DFT results

With r2SCAN molecular dynamics, we obtain for one impact of a neutral 4 eV Xe atom on clean Pt(111) (45° off normal, 0 K slab, initial line of flight 1.08 and 1.87 Å from two Pt atoms of the top layer, depth z positive into the slab from the outermost host atom) (remark: one trajectory, not a mean) a projectile's kinetic energy 1.3 fs into the simulation of 4.07 eV, a projectile's kinetic energy 27.2 fs into the simulation of 4.10 eV, a projectile's kinetic energy 53.6 fs into the simulation of 4.12 eV, a projectile's kinetic energy 80.1 fs into the simulation of 4.01 eV, a projectile's kinetic energy 107.4 fs into the simulation of 3.49 eV and a projectile's kinetic energy 137.1 fs into the simulation of 2.51 eV.
Calculations on one impact of a neutral 50 eV Ar atom on bare m-HfO$_{2}$($\bar{1}$11) surface (perpendicular impact on a slab at 0 K, lateral offsets of 0.83 Å from O lying 1.0 Å below the uppermost host atom and 1.46 Å from Hf lying 1.5 Å below it, depth negative above that atom) with r2SCAN molecular dynamics (remark: one trajectory, not a mean) yield a projectile's kinetic energy 0.8 fs into the simulation of 50.03 eV, a projectile's kinetic energy 5 fs into the simulation of 49.99 eV, a projectile's kinetic energy 9.2 fs into the simulation of 49.53 eV, a projectile's kinetic energy 13.4 fs into the simulation of 46.70 eV, a projectile's kinetic energy 17.9 fs into the simulation of 36.32 eV and a projectile's kinetic energy 23.4 fs into the simulation of 19.47 eV.
With r2SCAN molecular dynamics, we obtain for one impact of a neutral 15 eV He atom on clean W(100) (normal impact, aim point at in-plane distances of 1.87 and 1.94 Å from two outermost-layer W atoms, sample at 0 K, depths referenced to the topmost host atom, negative outward) (remark: one trajectory, not a mean) a projectile's kinetic energy 15.4 fs into the simulation of 0.51 eV, a projectile's kinetic energy 18.5 fs into the simulation of 8.65 eV, a projectile's kinetic energy 24.3 fs into the simulation of 12.78 eV, a projectile's kinetic energy 26.9 fs into the simulation of 13.44 eV, a projectile's kinetic energy 29.4 fs into the simulation of 13.66 eV and a projectile's kinetic energy 34.4 fs into the simulation of 13.77 eV.
With r2SCAN molecular dynamics, we obtain for one impact of a neutral 25 eV Ar atom on Si(100)-(2×1):Cl with one Cl per dimer Si atom (incident along the normal, aimed at a point 0.1 Å from the middle of the widest gap between the top atoms, on a line that passes 1.90 Å from Si 1.2 Å below the top and 0.15 Å from Si 2.5 Å below the top, slab at 0 K, depths below the host's highest atom, negative above it) (remark: one trajectory, not a mean) a projectile's kinetic energy 37.3 fs into the simulation of 23.66 eV, a projectile's kinetic energy 43.4 fs into the simulation of 21.50 eV, a projectile's kinetic energy 56.9 fs into the simulation of 6.61 eV, a projectile's kinetic energy 102.7 fs into the simulation of 0.11 eV, a projectile's kinetic energy 268.3 fs into the simulation of 0.36 eV and a projectile's kinetic energy 388 fs into the simulation of 0.18 eV.
With r2SCAN molecular dynamics, we obtain for one impact of a neutral 36 eV Ar atom on graphite (0001) (normal impact, aim point at in-plane distances of 0.08 and 1.36 Å from two outermost-layer C atoms, sample at 0 K, depths referenced to the topmost host atom, negative outward) (remark: one trajectory, not a mean) a projectile's kinetic energy 65.7 fs into the simulation of 2.19 eV, a projectile's kinetic energy 78.4 fs into the simulation of 7.99 eV, a projectile's kinetic energy 88 fs into the simulation of 9.21 eV and a projectile's kinetic energy 97.8 fs into the simulation of 9.29 eV.